hexagonal ZnO (layered, basal planes fixed flat) with 8.33% Na cation-site occupancy and a compensating O-site vacancy fraction of 4.17%, stress-free, Zn₄₄Na₄O₄₆ SQS supercell, one configuration by DFT (r2SCAN) (remark: not checked against measurements) → lattice constant a 3.459 Å, lattice constant c 4.445 Å
CoAl (space group Pm3̄m), (110)[001] shear with a fixed superimposed hydrostatic pressure of 8 GPa, other stresses relaxed to their hydrostatic values, stress and strain in excess of the hydrostatic preload by DFT (r2SCAN) (remark: run without spin, though a magnetic state lies lower at the highest stress) → volume change (at 21% shear strain) 2.8 %, volume change (at 24.5% shear strain) 3.7 %, volume change (at 28% shear strain) 4.6 %, volume change (at 31.5% shear strain) 5.6 %, volume change (at 35% shear strain) 6.5 %
interstitial Co in PSG, P/Si = 0.125, q = -1, midgap Fermi level, mean over the most stable site in each supercell by r2SCAN+rVV10 on r2SCAN geometries (remark: not checked against measurements; the glass is a bond-switching model) → solution energy (against bulk Co) 3.71 eV, solution energy (against a free Co atom) -1.18 eV
amorphous In-Ga-Zn oxide (In:Ga:Zn = 1:1:2), O atom (bonded to 2 Ga and 1 Zn; 2.88 Å from the defect) at an O vacancy holding one H (charge +1; as H on metal; the missing O was bonded to 2 Ga and 1 Zn; nearest metals Ga at 1.8 Å, Zn at 2.2 Å, Ga at 2.9 Å, Zn at 3.1 Å and Zn at 3.2 Å) by DFT (r2SCAN) (remark: such values missed their lab check; a learned potential made the glass; includes a lasting rearrangement of the glass) → quadrupole coupling C_Q of ¹⁷O 5.34 MHz, field-gradient asymmetry η 0.54
the reaction CH2NH2* → CH2* + NH2* on Al-terminated D023-ZrAl3(110) by RPBE//rev-vdW-DF2 → activation barrier from the adsorbed reactant 1.62 eV
pristine Si(001)(2×1), band of the rock of SiH2 bonded to Cl and Ge (one mode per cell) at the reacting site after the step SiH3Cl(g) → SiH2Cl* + H* (at neighbouring atoms of two dimers in one row (bare Si and bare Ge)), lateral cell size 2.4 nm² by r2SCAN+rVV10 (remark: not checked against measurements; the product may have lower forms) → infrared intensity (per cell, field normal to the surface) 0.1 km/mol
hydroxylated α-Al2O3(0001), with 15.3 bridging OH per nm², C atom (in a molecule with no bond to the surface; bonded to O and 2 C; one of 2 alike) of intact adsorbed 2,2,6,6-tetramethyl-3,5-heptanedione (enol), coverage 0.73 per nm² by HSE06 ΔSCF on r2SCAN+rVV10 geometries (remark: its lab check passed, but had no case like this; less sure, as electrons probably drifted into a level that the hole pulls down) → core-level C 1s binding energy (from the vacuum level of the adsorbate-free surface, calibrated to one measured line) 292.16 eV
Os₂Al₃ (space group I4/mmm), isolated [110] nanowire with a diameter of 1.18 nm, made, 35 atoms/cell, cell formula Al₂₁Os₁₄ by DFT (r2SCAN) (remark: not checked against measurements; partly reconstructed from the ideal cut; magnetic here, unlike the bulk, perhaps spuriously) → excess energy over the bulk crystal (0 K) 0.743 eV/atom, excess energy per nominal surface area (0 K) 2.56 J/m²
ScAl₇N₈ (space group Cm), Sc-site Li (Li_Sc), atomically ordered alloy by hybrid DFT (HSE06) → distance from the Li atom to its nearest neighbour, N (charge -1) 1.94 Å, displacement of the Li atom from the lattice site (charge -1) 0.11 Å
α-cristobalite SiO₂(101) at a hydroxyl coverage of 4.9 nm⁻² (one OH per silanol Si), reaction Zn-O-H* + InMe3 → Zn-O-InMe2* + CH4 (next cycle's ligand exchange; following O-H* + ZnMe2 → O-ZnMe* + CH4 and then O-ZnMe* + H2O → O-Zn(OH)* + CH4; the grafted Zn is bonded to one O and one OH of the surface), periodic cell with a 1.63 nm² cross section by transition-state theory on rev-vdW-DF2//r2SCAN+rVV10 (remark: r2SCAN+rVV10 missed its lab check on barriers; a lower path may exist) → log10 of the rate constant of crossing the barrier in s⁻¹ (from the adsorbed state, 300 °C) 7.1, log10 of the rate constant of crossing the barrier in s⁻¹ (from the adsorbed state, 400 °C) 8.0
MgO, vacancy-Ti pair (V_O–Ti_Mg), charge 0, spin 1, about C4v symmetry, nucleus: Ti with 5 O at 2.14 to 2.27 Å, part of the defect and with the most spin by hybrid DFT (HSE06) (remark: not checked against measurements) → quadrupole coupling eQVzz/h of ⁴⁷Ti -30.3 MHz, field-gradient asymmetry η 0.00
non-crystalline TiSi₂O₆, reaction Si-O + NH3 → Si-NH2 + H-O of one molecule with one Si-O bond, breaking one 1.61 Å bond picked to give a low-energy product, where the target Si has 4 bonds to O and the outgoing O has 1 to Si and 1 to Ti, meeting at 159° by r2SCAN+rVV10 (remark: this method missed its lab check on reaction energies; a learned potential made the glass; other bonds change too; the search is unsure in glasses with a metal; includes a lasting rearrangement of the glass) → reaction energy (from the free gas and the empty glass, negative if favourable) -0.82 eV
one excess Pt atom in hydrogenated a-SiCN at 39 at.% H, q = 0, mean over supercells by DFT (r2SCAN) (remark: the glass is a bond-switching model) → Bader charge of Pt (at the transition state of migration) -0.38 e, net spin moment (at the transition state of migration) 0.0 μB, distance from Pt to its nearest atom (at the transition state of migration) 1.75 Å, strain energy of the glass (at the transition state of migration) 2.58 eV
TaN (space group Fm3̄m), freestanding (100) thin film (t = 3.08 nm), 14-monolayer film, J ∥ [011], 300 K by DFT (r2SCAN) (remark: not checked against measurements; partly reconstructed from the ideal cut) → ballistic conductance per width 58.9 G₀/nm, ballistic conductance per cross-sectional area 1.48 ×10¹⁵ S/m², ratio to the bulk's ballistic conductance per area 0.900, ratio to the bulk's conductivity (at the same constant relaxation time) 0.760
atomic O adsorbed on Mo(110) precovered with 1.1 PhMe per nm², simulation cell of 1.75 nm² in the surface plane by r2SCAN+rVV10//rev-vdW-DF2 (remark: the same calculation in rev-vdW-DF2 missed its lab check on clean surfaces) → formation energy (against H2O(g) and H2(g)) -1.93 eV
adsorbed SiCl₄ on the Si-terminated tetragonal-phase MoSi₂(112) slab with a preadsorbed CO coverage of 8.1 nm⁻², simulation cell of 1.24 nm² in the surface plane by rev-vdW-DF2 (remark: the surface itself rearranges; the layer rearranges into a lower form than its reference; an adsorbed state may be short-lived; the layer has a lower arrangement that the search missed; may include a further rebuilding of the surface) → longest Cl-Si bond length within the adsorbate 2.05 Å
diffusion of the Si self-interstitial along the coincidence interface of B20 CoSi(001) with bcc Ta(110), matched at 6:15 surface cells, rotated by 1°, Ta strained by 2.7% and -3.2% by RPBE (remark: the same calculation in r2SCAN missed its lab check; an idealized interface; not relaxed in its magnetic state; the defect's lowest form includes an antisite, and might come apart; the interface was relaxed in a higher electronic state) → segregation energy from the same defect in bulk CoSi (negative if bound) -4.21 eV
layered hexagonal (held flat) GaN with Mg on 18.8% of the cation sites and compensating vacancies on 6.25% of the N sites, stress-free, one quasi-random Ga39Mg9N45 cell by r2SCAN+rVV10 (remark: the same calculation in HSE06 missed its lab check; a structure wasn't relaxed in its final electronic state; a structure has almost no gap, so the k-mesh may be too coarse) → calculated band gap (counting any defect levels) 0.00 eV
GaP (F-43m) at 6.25% Sn occupancy of the Ga site (1.5×10²¹ Sn atoms per cm³), periodic neutral impurities, r2SCAN lattice of the undoped host, spin-orbit coupling neglected by TASK on r2SCAN geometries (remark: the same calculation in HSE06 missed its lab check; the sampled k-points may miss some valleys) → optical effective mass (undoped host with as many electrons in jellium) 0.395 m_e, unscreened plasma energy (undoped host with as many electrons in jellium) 2.32 eV
the reaction Al(N(CH3)2)* → Al* + N(CH3)2* on Al-terminated Ni2Al3(10-11) by r2SCAN+rVV10//rev-vdW-DF2 (remark: this method puts whole depositions too far uphill) → reaction energy (each species adsorbed separately) -0.48 eV
β-Ga2O3 (space group C2/m), Be on Ga's site, tetrahedral Ga site, charge +1, no free-carrier scattering, 1e20 defects/cm³, averaged over directions by PBEsol (partly with r2SCAN force constants) + T-matrix and Boltzmann transport (remark: the same calculation in r2SCAN missed its lab check on dopants that give free carriers; the defect's scattering is probably a little low; probably a little high, from the phonon mesh) → reduction of the lattice thermal conductivity at 300 K 23 %, added thermal resistivity at 300 K 18 m K/kW
Ag(C₂H₇NO)₂⁺ (aq), T-shaped, singlet, ligand bound by 1 alcohol OH and 2 amine N, protonated at alcohol O and coordinated alcohol O; ligand, in any protonation state: ethanolamine by ωB97M-V/SMD//B3LYP-D4 with 12 explicit outer waters → total intrinsic atomic orbital charge on the outer waters 0.03 e
amorphous InGaZnO₄ generated with a cooling rate of 3 K/ps, O atom (bonded to 1 In, 1 Ga and 2 Zn; 2.81 Å from the defect) at an O vacancy holding one H (charge -1; as H on metal; the missing O was bonded to 2 In and 1 Zn; nearest metals In at 1.8 Å, In at 1.9 Å, Zn at 2.2 Å, Ga at 3.3 Å and Zn at 3.5 Å) by LAK on r2SCAN geometries (remark: such values missed their lab check; a learned potential made the glass; it may ionize in a larger cell; metals trap two of the electrons, and in HSE06 such forms are almost never as stable as charge +1) → quadrupole coupling C_Q of ¹⁷O 2.45 MHz
the gas-phase reaction Y(SiH3)3 → Y(SiH3)2 + SiH3 by a collision-limit estimate on CCSD(T)//PBE0-D3(BJ) (remark: not checked against measurements) → log10 of an upper bound on the high-pressure rate constant in s⁻¹ (200 °C) -9.4, log10 of an upper bound on the high-pressure rate constant in s⁻¹ (300 °C) -4.7, log10 of an upper bound on the high-pressure rate constant in s⁻¹ (400 °C) -1.5
adsorbed CH₃C(CH₂)CH₃ → adsorbed CH₃C(CH₂)CH₂ + adsorbed H on η2-CuAl(001) with Al/Cu termination, lattice axes labelled so that b < c < a by harmonic transition-state theory on r2SCAN+rVV10//rev-vdW-DF2 (remark: the same calculation in rev-vdW-DF2 missed its lab check on barriers) → log10 of the forward rate constant in s⁻¹ (200 °C) 1.7, log10 of the forward rate constant in s⁻¹ (300 °C) 3.9, log10 of the forward rate constant in s⁻¹ (400 °C) 5.4, log10 of the backward rate constant in s⁻¹ (300 °C, per site at unit coverages) 1.5, log10 of the reaction probability per collision from the gas (300 °C) -4.4
gaseous InBr3(PMe3), name: tribromo(trimethylphosphine)indium by G0W0@ωB97X-D3(BJ)//ωB97X-D3(BJ) → binding energy of occupied level 1 (counted from the highest, with levels of like energy grouped) 9.7 eV
the gas-phase oxidative addition Rh(Me-amd)(CO)2 + PH3 → RhH(Me-amd)(PH2)(CO)2, Me-amd: N,N'-dimethylacetamidinate by ωB97X-D3(BJ) → reaction entropy at 298 K and 1 bar -149.3 J/(mol K), zero-point contribution to the reaction enthalpy 6.9 kJ/mol
Si₂Cl₆* → SiCl₂SiCl₃* + Cl* on the Si-terminated Mo₃Si(110) surface with 3.0 CO/nm² preadsorbed, simulation cell of 1.35 nm² in the surface plane by optB88-vdW//rev-vdW-DF2 (remark: the same calculation in rev-vdW-DF2 missed its lab check on clean surfaces' barriers; DFT didn't follow the whole path) → activation barrier from the adsorbed reactant 0.15 eV
hydrogen interstitial close to the amorphous Y₂O₃/amorphous SiO₂ interface, interface 2, 5.6 Å into a-Y₂O₃, charge +1: bonded to 1 O + 1 Y, charge -2: bonded to 4 Y by hybrid DFT (HSE06) (remark: one site in one model; its depth differs with its charge; this method missed its lab check) → isotropic Y-89 hyperfine coupling of the atom with the most spin (charge state -2) -88.1 MHz
substitutional Pd on the Cu site in amorphous Cu₅₀Ta₅₀, avg. over sites by PBEsol on r2SCAN geometries (remark: not checked against measurements; a learned potential made the glass; only 2 sites gave a value; sites were chosen for an easy hop of the host's atom) → binding energy to a neighbouring Cu vacancy (positive if they attract) 0.02 eV, barrier to hop into a neighbouring Cu vacancy 0.65 eV
amorphous indium gallium zinc oxide with an atomic ratio of In:Ga:Zn = 1:3:2, O atom (bonded to 2 Ga and 1 Zn; 3.08 Å from the defect) at an O vacancy (charge 0; the missing O was bonded to 2 Ga and 1 Zn; nearest metals Ga at 1.7 Å, Ga at 1.7 Å, Zn at 2.8 Å, Ga at 3.2 Å and Ga at 3.3 Å) by DFT (r2SCAN) (remark: not checked against measurements; a learned potential made the glass; with the core hole its sign may differ) → initial-state O 1s binding-energy shift (relative to its element's mean in the defect-free film) 0.49 eV, initial-state O 1s binding-energy shift (relative to the same atom without the defect) 0.21 eV
GaSb (space group F-43m), under a constant hydrostatic pressure of 8 GPa, in shear on (111) along [11-2], other stresses relaxed, stress and strain counted from the hydrostatic state by HSE06 on r2SCAN geometries (remark: not checked against measurements; a rough estimate, from a coarse k-mesh) → ideal shear strength (estimated at r2SCAN's peak strain) 3.47 GPa